cadmium tin oxide CdSn3O4, Al at the Sn position (site 1 of 2) in a sheet, x_Al = 16.7% by PBEsol → thickness between the outermost atoms 2.821 Å, ⟨d⟩ from the doped site to its 4 NNs 1.793 Å, ΔA_atom/A_atom -10.51 %